compound, symmetry, case, functional, remark, result, measured
L10 iron platinum, "P4/mmm, #123", "(101) face, 4.4 Å thick", DFT-PBE, -, work function Φ 4.69 eV, -
orthorhombic lead chloride, -, -, HSE06@PBE, -, computed lowest direct band-gap energy E_dir 5.003 eV, "band gap 4.86 eV (orthorhombic, 5 K, from n=1 and n=2 excitons, assumed hydrogenic, exciton series)"
Cs2TeBr3Cl3, "Fmm2, #42", -, DFT-PBEsol, -, average distance from Br to the nearest atom 2.705 Å, -
C15 CaAl2, "Fd-3m, #227", "Cd substituting for Al (Cd_Al), 1-in-32 replacement", DFT (LDA), -, N(E) within ~0.4 eV of EF 0.505 states/eV per atom, -
Y3SiF5, "P-62m, #189", "neutral F vacancy (V_F) (3-fold site), pure-element reservoirs, 27-atom supercell", DFT (LDA), doubtful: it includes the strain energy of another functional's geometry, E_form 6.52 eV, -
Fe3Ni2, "R-3m, #166", "(0001) face, 8.1 Å thick", DFT-PBEsol, -, average nearest-neighbor distance 2.320 Å; height difference between the highest and lowest nuclei in the film 7.028 Å; shortest interatomic contact 2.294 Å, -
RhCoNiAl3, "Immm, #71", -, DFT-PBEsol, -, N(E) within ~0.4 eV of EF 0.520 states/eV per atom; near-EF spin polarization 3.09 %; maximum site-projected spin moment 0.402 Bohr magnetons, -
stishovite (silica), -, "(100) face, 10.5 Å thick", RPBE, -, CBM depth below vacuum 4.11 eV, SiO2 (amorphous): electron affinity 0.9 eV (298 K)